We ran CCSD(T) with measured sublimation enthalpies on the process that consumes Rh(CH₂CHCH₂)₃(g) and 9 HCOOH(g) and evolves 18 CO(g) and 33/2 H₂(g) per atom of solid rhodium deposited and found that its enthalpy change of the reaction at 298 K is 11.71 eV.

We ran PBE0-D3(BJ) on gaseous InMe3(NH3) and found that its In-C bond length (central atom to ligand) is 2.178 Å, its In-N bond length (central atom to ligand) is 2.433 Å, its q(In) of the central atom, IAO is 0.93 e and its Bader charge of the central In atom is 1.29 e.

We ran GGA-PBEsol on the 8-formula-unit SrTiO₃ perovskite supercell with 1 Ge substituted for Ti (stress-free, space group R3, pseudocubic axes a ≤ b ≤ c, single domain at 0 K and fixed strain) (remark: the same calculation in r2SCAN+rVV10 missed its lab check; a very soft mode makes the permittivity uncertain along one axis; functionals disagree over twofold along one direction; functionals disagree on whether it's polar; the cell is polar, so this may be a frozen ferroelectric's response; its symmetry isn't settled; omits the quantum motion that keeps real SrTiO3 non-polar) and found that its lowest eigenvalue of ε(0) is 1000, its principal static dielectric constant ε_2 (ε_1 ≤ ε_2 ≤ ε_3) is 1000 and its ε_static (largest eigenvalue) is 1780.

When interstitial-type H defect near the boundary of non-crystalline ZrO₂ on non-crystalline Al₂O₃ (0.6 Å into the amorphous Al2O3 from interface 1, bonded to 1 O at charge +1, bonded to 1 Al + 1 Zr at charge -1) is calculated with r²SCAN (remark: one site in one model; shallow levels aren't counted), the stable defect charge at E_F − E_V = 0, with E_V that of a-ZrO₂ is 1 e and the stable charge q with the Fermi energy at the amorphous ZrO₂ conduction-band edge is -1 e.

When the fcc Cu Σ5(001) twist GB with Ru solute (1.56 solute atoms per nm²) is calculated with RPBE (remark: the same calculation in r2SCAN missed its lab check), the lowest segregation energy E_seg,min with respect to the most stable solute site in bulk Cu (negative if bound) is 0.03 eV.

When the reaction SbH3(g) → SbH2* + H* (dissociative adsorption) at the two atoms of one dimer (bare Ge and bare Ge) on otherwise H-covered Si(001)-2×1 (2.36 nm² cell) is calculated with transition-state theory on HSE06-D3(BJ)//r2SCAN+rVV10 with a CCSD(T) cluster correction (remark: r2SCAN+rVV10 missed its lab check on barriers), the lg(r/s⁻¹) per free surface site, gas → TS, 1 Torr, 400 °C is 3.0, the lg(r/s⁻¹) per free surface site, gas → TS, 1 Torr, 600 °C is 2.8, the lg(r/s⁻¹) per free surface site, gas → TS, 1 Torr, 800 °C is 2.7, the lg(r/s⁻¹) per free surface site, gas → TS, 1 Torr, 1000 °C is 2.7, the log10[k(400 °C)/s⁻¹], starting from the adsorbed state is 7.6 and the log10[k(600 °C)/s⁻¹], starting from the adsorbed state is 8.6.

We ran rev-vdW-DF2 on atomic N adsorbed on Ir(211) precovered with 11.0 F per nm² (1.09 nm² cell) (remark: this method missed its lab check on clean surfaces; the layer rearranges into a higher form than its reference, and a lower one may exist) and found that its formation energy with NH₃(g) and H₂(g) as reference states is 1.64 eV and its adsorption energy difference from the bare surface (positive if weaker) is 1.44 eV.

When the reaction BH3(g) → BH2* + H* (dissociative adsorption; BH2 goes to the Ge atom and H to the Si atom) at the two atoms of one dimer (bare Si and bare Ge) on clean Si0.75Ge0.25(001)-2×1, strained to the lattice of Si (−1.0%) (2.36 nm² cell) is calculated with rev-vdW-DF2//r2SCAN+rVV10 (remark: not checked against measurements; one random arrangement of the alloy; other bonds change too), the reaction energy ΔE, separated reactants → product is -1.60 eV.

When Al in place of Si in the a-SiO₂ stack between TaN(001) electrodes, with an added 4.0 O/nm² (2.4 Å from the electrode's outer plane at interface 1, at a site bonded to 4 O, 8.0×10¹³ per cm²) is calculated with r²SCAN (remark: one site in one model; the defect moves or rebonds away from this site; includes another atom's leaving its site; only its sign was checked against measurements), the electron Schottky barrier shift (positive if the effective work function rises) is 0.38 eV.

When a-InGaZnO₄:H_i (mean over 3 sites with 2 In around the hydroxyl's O, Fermi level at the conduction band minimum, against ½H2) is calculated with HSE (remark: a learned potential made the glass; not checked against measurements), the E_f (q = +1) is -0.88 eV.

When a surface O atom (bonded to 3 Hf, and to Hf of the adsorbate; 1.0 Å below the adsorbate-free surface's top heavy atom) beside the adsorbed product of the step (O)2Hf(C5H5)(NMe2)* + H2O → (O)2Hf(C5H5)(OH)* + HNMe2 (earlier: HfCp(NMe2)3 binds at O-H and loses NMe2 as HNMe2, then the grafted group loses NMe2 as HNMe2 to another O-H) on hydroxyl-covered monoclinic HfO₂(1̄11) with OH densities of 2.3 nm⁻² (terminal) and 2.3 nm⁻² (bridging) (coverage 0.76 per nm²) is calculated with r2SCAN+rVV10 (remark: the product may have lower forms), the length of the shortest oxygen–hafnium bond is 2.09 Å, the longest O–Hf bond is 2.44 Å and the distance from surface O to the bonded Hf atom of the adsorbate is 2.22 Å.

When Sc at the Si position (Sc_Si) in beta-silicon nitride (net spin 1 μB at charge 0 and 0 μB at charge -1) is calculated with DD-r2SCAN, the (1−/0) CTL above the VBM is 1.14 eV and the (1−/0) CTL below the CBM is 5.81 eV.

We ran harmonic transition-state theory on RPBE//rev-vdW-DF2 on acac* + N₂H₄* → Hacac* + NH₂NH* on Mo(110) (Hacac: acetylacetone (enol), acac: acetylacetonate) and found that its base-10 logarithm of the per-site reverse rate constant in s⁻¹ at 300 °C and unit coverages is 6.7.

We ran HSE06 on r2SCAN geometries on an O atom (neighbours In at 2.04 Å (which has 5 O), In at 2.08 Å (5 O), In at 2.11 Å (5 O); 2.85 Å from the defect) at an O vacancy holding one H (charge -1; as H on metal; the missing O was bonded to 2 In and 1 Zn; nearest metals In at 1.6 Å, In at 2.1 Å, In at 2.2 Å, Zn at 2.6 Å and Zn at 3.1 Å) in amorphous phase of In-Ga-Zn-O with 3:1:1 cation stoichiometry (remark: such values missed their lab check; a learned potential made the glass; it may ionize in a larger cell; metals trap two of the electrons, and in HSE06 such forms are almost never as stable as charge +1) and found that its ¹⁷O C_Q is 5.26 MHz and its EFG asymmetry parameter η is 0.56.

We ran RPBE//rev-vdW-DF2 on the reaction C2H6* → 2 CH3* on Al-terminated γ-TiAl(110) (remark: not checked against measurements) and found that its reaction energy relative to isolated adsorbed species, without coadsorbate interactions is 0.71 eV.

We ran HSE on N at the O position (N_O) in cubic yttria [Ia3̄] (charge +2, spin 1/2, about C1 symmetry, nucleus: O with 4 Y at 2.19 to 2.35 Å, 4.61 Å from the atom with the most spin) and found that its oxygen-17 hyperfine interaction tensor eigenvalue closest to zero is -1.06 MHz, its ¹⁷O A-tensor eigenvalue of intermediate magnitude is -1.10 MHz, its principal component of A(¹⁷O) with the largest absolute value is -4.58 MHz and its core-polarisation term of the isotropic ¹⁷O HFCC is 0.93 MHz.

We ran transition-state theory on ωB97M-V//r2SCAN+rVV10 on the reaction Si-H* + Si3H8 → Si-SiH2(SiH3)* + SiH4 on Si(100)-2×1:H, with a single H on every dimer atom (1.18 nm² cell, gas at 10 Pa) (remark: r2SCAN+rVV10 missed its lab check on sticking probabilities; with estimated vibrations) and found that its log k (base 10, k in s⁻¹) for the surface reaction from the adsorbed state at 250 °C is -12.6.

We ran ωB97M-V//ωB97X-D3(BJ) on the gas-phase dissociative electron attachment e⁻ + PhCF3 → C7H5F2 (SMILES F[C](F)c1ccccc1) + F⁻ (parent molecule: trifluoromethylbenzene) (remark: not checked against measurements) and found that its 0 K thermochemical limit for the reaction is 1.76 eV.

When Mn in an interstitial position (Mnᵢ) in wurtzite gallium nitride (in the lowest form on its migration path) is calculated with r²SCAN (remark: a rival form or path lies close; the supercell may bias an open shell's anisotropy; not checked against measurements), the lowest principal value of the force dipole tensor at defect charge q = +2, Fermi level at the top of the valence band (positive when it dilates the crystal) is 13.0 eV, the intermediate principal value of the elastic dipole tensor (positive = expansive) for charge state +2, Fermi level at the VBM is 20.7 eV and the P_max(q = +2, E_F = E_VBM), largest eigenvalue of the elastic dipole tensor (positive = expansion) is 20.7 eV.

When the gas-phase reaction BF3(PMe3) → BF3 + PMe3 is calculated with a collision-limit estimate on ωB97M-V//PBE0-D3(BJ) (remark: not checked against measurements), the maximum possible log10 k∞ at 200 °C, k∞ in s⁻¹ is 11.0, the maximum possible log10 k∞ at 300 °C, k∞ in s⁻¹ is 12.2 and the maximum possible log10 k∞ at 400 °C, k∞ in s⁻¹ is 13.0.

We ran DD-RSH-CAM on Zn in an interstitial position (Znᵢ) in CuAu-I GaAlAs₂ (an ordered alloy) (remark: a lower state may be missing; a charge may not be stable; this method missed its lab check) and found that its (1+/2+) CTL above the VBM is 1.20 eV, its (1+/2+) CTL below the CBM is 0.84 eV, its (0/1+) CTL above the VBM is 1.38 eV and its (0/1+) CTL below the CBM is 0.65 eV.

We ran ωB97X-D3(BJ) on the gas-phase reaction H2O + SiH(OSiH3)3 → H2 + Si(OH)(OSiH3)3 (second reactant: a molecular model of a hydride; surface modeled: silica) and found that its S(TS) − S(separated reactants) at 298 K and 1 bar on the singlet spin surface is -158.2 J/(mol K) and its ZPVE term in the enthalpy barrier for the singlet channel with respect to infinitely separated reactants is -1.4 kJ mol⁻¹.

We ran HSE on B on Si's site in 4H-SiC [P63mc] (4H polytype, charge 0, spin 1/2, on the hexagonal site of Si, about Cs symmetry, nucleus: C with 4 Si at 1.89 Å, 2.96 Å from the atom with the most spin, mean of 2 alike) and found that its A_iso(¹³C) is 12.7 MHz, its dipolar part of the ¹³C hyperfine interaction, (A∥ − A_iso)/2 is 5.42 MHz, its spin-up minus spin-down electron count in the atom's Voronoi cell is 0.048 electrons, its s-orbital spin population in the atom's PAW sphere is 0.003 electrons and its atomic p spin population ρ_p (PAW sphere) is 0.029 electrons.

We ran LAK on r2SCAN geometries on an O atom (bonded to 1 Ga and 2 Zn; 3.68 Å from the defect) at interstitial H (charge -1; as a hydroxyl; nearest metals Zn at 2.4 Å, Zn at 2.4 Å, Zn at 2.6 Å, Ga at 2.7 Å and Ga at 2.8 Å) in amorphous In-Ga-Zn oxide (In:Ga:Zn = 1:3:6) (remark: such values missed their lab check; a learned potential made the glass; metals trap two of the electrons, and in HSE06 such forms are almost never as stable as charge +1; includes a lasting rearrangement of the glass) and found that its ¹⁷O C_Q is 5.20 MHz.

We ran RPBE//r2SCAN+rVV10 on the etch step (*O)2Si(OH)2 + HCOOH(g) → (*O)Si(OCHO)(OH)2 + *OH (HCOOH breaking the Si-O back bond) on hydroxylated α-quartz SiO₂(0001) (9.7 geminal silanols/nm²) (1.44 nm² cell) (remark: r2SCAN+rVV10 missed its lab check on barriers) and found that its reaction barrier measured from the adsorbed initial state is 2.66 eV, its E_TS (relative to separated reactants) is 2.40 eV and its reverse barrier height is 0.48 eV.

We ran ωB97M-V//ωB97X-D3(BJ) on the gas-phase reaction e + W(O)H₂ → W(O)H + H⁺ + 2e (remark: not checked against measurements) and found that its 0 K thermochemical limit for the reaction is 16.80 eV.

When gaseous Mo(allyl)(CO) (name: (allyl)(carbonyl)molybdenum) is calculated with binary-encounter-Bethe (BEB) theory on Hartree-Fock orbitals with an ωB97M-V threshold (remark: not checked against measurements; Hartree-Fock's electronic state may differ from DFT's; a ground state's spin is unsure), the electron-impact TICS at 8 eV is 0.221 Å², the electron-impact TICS at 10 eV is 0.925 Å², the electron-impact TICS at 12 eV is 2.06 Å², the electron-impact TICS at 15 eV is 3.81 Å², the electron-impact TICS at 20 eV is 7.14 Å² and the electron-impact TICS at 30 eV is 11.9 Å².

We ran optB86b-vdW on r2SCAN geometries on dissolved Li in HfN [Fm-3m] (rich limits set by the pure elements or spontaneous vacancies, ignoring other compounds) (remark: not checked against measurements) and found that its activation energy for interstitial diffusion at equilibrium under Hf-rich conditions, referenced to the most stable site is 5.94 eV and its activation energy for interstitial diffusion at equilibrium under N-rich conditions, referenced to the most stable site is 7.60 eV.

We ran CCSD(T)//ωB97X-D3(BJ) on the gas-phase dissociative electron attachment e⁻ + AlMe2(CF3) → AlMe(CF3)⁻ + CH3 (remark: not checked against measurements) and found that its 0 K thermochemical limit for the reaction is 1.76 eV.

When an O atom (bonded to 3 In and 1 Zn; 3.24 Å from the defect) at an O vacancy holding two H (charge 0; as two H on metals; the missing O was bonded to 3 In and 1 Zn; nearest metals In at 2.0 Å, In at 2.5 Å, Zn at 2.5 Å, In at 2.7 Å and In at 2.8 Å) in amorphous phase of In-Ga-Zn-O with 5:1:3 cation stoichiometry is calculated with r²SCAN (remark: not checked against measurements; a learned potential made the glass; includes a lasting rearrangement of the glass; with the core hole its sign may differ), the initial-state oxygen 1s core-electron binding energy minus its mean value in the film without defects is 0.67 eV and the initial-state ΔBE(O 1s) vs. the same atom without the defect is 0.33 eV.

When one W atom filling a monovacancy 4.6 Å beneath the Ru(101̄0) surface is calculated with r2SCAN+rVV10 on rescaled rev-vdW-DF2 geometries (remark: the same calculation in rev-vdW-DF2 missed its lab check on pure metals), the substitution energy E_sub (W on the Ru site, elemental solid reference states) is -0.20 eV.

We ran r2SCAN+rVV10 on Ag_6 on TiN(111):O, with O in all sites of the next N layer (lowest heaped or upright form) (remark: an idealized termination) and found that its minimum intra-cluster Ag-Ag bond length is 2.69 Å, its d_min(O_surf) is 2.25 Å, its Bader net charge on the supported cluster (positive = electron-deficient) is 1.41 e, its Hirshfeld-partitioned net spin moment on the supported cluster is 0.0 μB and its cluster adhesion energy referenced to the unrelaxed gas-phase cluster in its supported shape (positive means bound) is 3.53 eV.